Simulation summary

gaseous SbH2(NHtBu), name: (tert-butylamido)dihydridoantimony
functional: ωB97M-V//ωB97X-D3(BJ)
N 2p contribution to the hole orbital after ionisation without geometry relaxation: 72 %
C 2p contribution to the hole orbital after ionisation without geometry relaxation: 10 %
H 1s contribution to the hole orbital after ionisation without geometry relaxation: 8 %
Sb 5p contribution to the hole orbital after ionisation without geometry relaxation: 4 %
r.m.s. radius of the orbital that loses an electron on vertical ionisation: 1.6 Å